DFT results

At the HSE06 hybrid DFT level, Ba₃Ga₃O₁₄Si₂Ta (space group P321) shows a net magnetic moment μ of 0.00 Bohr magnetons per atom.
At the r2SCAN meta-GGA level, H₉Na₃Pd₄ (space group R3̄m) shows a net magnetic moment μ of 0.00 Bohr magnetons per atom.
At the r2SCAN meta-GGA level, As₂CaCo₂ (space group I4/mmm) shows a net magnetic moment μ of 0.33 Bohr magnetons per atom.
At the r2SCAN meta-GGA level, NaAg5In (space group I-4m2) shows a net magnetic moment μ of 0.00 Bohr magnetons per atom.
At the r2SCAN meta-GGA level, Cu₂Pd₃ (space group P4/mmm) (remark: the magnetic order is undecided) shows a net magnetic moment μ of 0.03 Bohr magnetons per atom.
At the r2SCAN+rVV10 level, AgAl₂CuO₄ (space group P6̄m2) shows a net magnetic moment μ of 0.00 Bohr magnetons per atom.
According to r2SCAN meta-GGA, NiO₄V (space group C2/m) (remark: the magnetic order is undecided) has a net magnetic moment μ of 0.17 Bohr magnetons per atom.
At the r2SCAN meta-GGA level, Ir5Be6Ga (space group Immm) shows a net magnetic moment μ of 0.00 Bohr magnetons per atom.